Computed values

| compound | symmetry | case | theory | remark | result |
|---|---|---|---|---|---|
| tetragonal MgLu2O4 | I4/mmm, No. 139 | - | AM05 | doubtful | hole eff. mass (directional harmonic avg.) 1.302 mₑ |
| monoclinic PbGeO2 | Cm, No. 8 | at 8 GPa | DFT (LDA) | - | hole eff. mass (directional harmonic avg.) 2.051 mₑ |
| monoclinic SnPtS4 | C2/m, No. 12 | - | GLLB-SC | - | hole eff. mass (directional harmonic avg.) 0.636 mₑ |
| Pb2BiTaO6 | Amm2 | - | DFT-PBEsol | - | hole eff. mass (directional harmonic avg.) 0.586 mₑ |
| rhombohedral PbSiC2 | R3m, No. 160 | -3% biaxial strain parallel to (0001), zero out-of-plane strain | DFT-PBE | - | hole eff. mass (directional harmonic avg.) 0.270 mₑ; strain energy 29.58 meV/atom; average in-plane stress (tensile positive) -11.67 GPa |
| thortveitite-type magnesium diphosphate | - | - | DFT-r2SCAN | - | hole eff. mass (directional harmonic avg.) 2.206 mₑ |
| tetragonal BaPbTi2O6 | P4/mmm, No. 123 | - | DFT-PBE | doubtful | hole eff. mass (directional harmonic avg.) 1.524 mₑ |
| YAl3N4 | P3m1 | on the lattice of ScAl3N4 | DFT-PBEsol | - | hole eff. mass (directional harmonic avg.) 0.725 mₑ |
| trigonal Cu2InGaO4 | P-3m1, No. 164 | - | DFT-PBE | doubtful | hole eff. mass (directional harmonic avg.) 3.048 mₑ |
| monoclinic Ge2Bi2Te5 | Cm, No. 8 | - | DFT-r2SCAN | doubtful: the gap is so narrow that the bands may be inverted | hole eff. mass (directional harmonic avg.) 0.411 mₑ |
| monoclinic WMoO6 | Pm, No. 6 | +3.6% biaxial strain parallel to (001), zero out-of-plane strain | rev-vdW-DF2 | doubtful | hole eff. mass (directional harmonic avg.) 2.360 mₑ |
| monoclinic Ga3AlO6 | Cm, No. 8 | - | PBEsol+D3(BJ) | - | hole eff. mass (directional harmonic avg.) 3.189 mₑ |
| monoclinic CaLuScTe2Se2 | P2/m, No. 10 | - | optB88-vdW | - | hole eff. mass (directional harmonic avg.) 0.276 mₑ |
| orthorhombic MgZnHgTe3 | Imm2, No. 44 | -2% equibiaxial strain in (001) | DFT-r2SCAN | - | hole eff. mass (directional harmonic avg.) 0.245 mₑ; strain energy 3.951 meV/atom; average in-plane stress (tensile positive) -0.980 GPa |
| monoclinic Ga2PAs | Cm, No. 8 | +1.6% uniaxial strain parallel to [001] | GLLB-SC | - | hole eff. mass (directional harmonic avg.) 0.215 mₑ |
| orthorhombic PbSnSSe | Amm2, No. 38 | -3% uniaxial strain parallel to [100] | rev-vdW-DF2 | doubtful | hole eff. mass (directional harmonic avg.) 0.209 mₑ |
| HfSn3Se6S2 | - | sheet, +1.5% biaxial strain in its plane | DFT-PBE | doubtful | hole eff. mass (directional harmonic avg.) 0.483 mₑ |
| K2PtC2 | P-3m1 | -2% biaxial strain in the (0001) plane | DFT-PBE | doubtful | hole eff. mass (directional harmonic avg.) 0.523 mₑ |
| orthorhombic Ta3VO10 | Amm2, No. 38 | - | DFT-r2SCAN | doubtful | hole eff. mass (directional harmonic avg.) 3.227 mₑ |
| trigonal Al8Se5S3 | P3m1, No. 156 | - | PBEsol+D3 | - | hole eff. mass (directional harmonic avg.) 0.472 mₑ |
| orthorhombic HfZr2TiO8 | C222, No. 21 | - | DFT-PBEsol | doubtful | hole eff. mass (directional harmonic avg.) 2.792 mₑ |
| rhombohedral Sc2LaAlO6 | R3, No. 146 | at 3 GPa | DFT (LDA) | - | hole eff. mass (directional harmonic avg.) 1.959 mₑ |
| scheelite-type AgTcO4 | I41/a | - | DFT-r2SCAN | - | hole eff. mass (directional harmonic avg.) 2.134 mₑ |
| orthorhombic Al3P2As | Pmm2, No. 25 | under +2.4% shear between [001] and [100] | DFT (LDA) | - | hole eff. mass (directional harmonic avg.) 0.301 mₑ |